Computed values

GaAl31Sb16P16 (C2) was studied in HSEsol, where its theoretical energy gap including spin-orbit interaction equals 1.61 eV, its crystallographic density Dx equals 3.61 g/cm3 and its decomposition energy (negative if stable) equals 37 meV per atom.
Within HSE06, Mg7SnSb8F40 (P1) is found to have a theoretical energy gap including spin-orbit interaction of 5.10 eV.
Mo₇SeF₄₈ (Im-3m, #229) was studied in HSE06+D3, where its theoretical energy gap including spin-orbit interaction equals 6.20 eV, its crystallographic density Dx equals 2.71 g/cm3 and its decomposition energy (negative if stable) equals 22 meV per atom.
LuY₁₇Bi₆O₃₆ (P1, #1) was studied in r2SCANh, where its theoretical energy gap including spin-orbit interaction equals 3.35 eV, its crystallographic density Dx equals 6.31 g/cm3 and its decomposition energy (negative if stable) equals 101 meV per atom.
Ga₁₇AlO₁₈(AsO₄)₆ (P1, #1) was studied in r2SCANh, where its theoretical energy gap including spin-orbit interaction equals 4.53 eV, its crystallographic density Dx equals 5.15 g/cm3 and its decomposition energy (negative if stable) equals 19 meV per atom.
Within HSE06, LiAg₃Ga₂₀S₃₂ (I-42m, #121) is found to have a theoretical energy gap including spin-orbit interaction of 2.39 eV, a crystallographic density Dx of 3.70 g/cm3 and a decomposition energy (negative if stable) of 5 meV per atom.
SrMg₇Zn₄O₁₂ (P3m1, #156) was studied in r2SCANh, where its theoretical energy gap including spin-orbit interaction equals 4.17 eV, its crystallographic density Dx equals 4.90 g/cm3 and its decomposition energy (negative if stable) equals 138 meV per atom.
La₁₆LuBi₁₅O₄₈ (R3, #146) was studied in B3LYP, where its theoretical energy gap including spin-orbit interaction equals 4.31 eV, its crystallographic density Dx equals 7.14 g/cm3 and its decomposition energy (negative if stable) equals 98 meV per atom.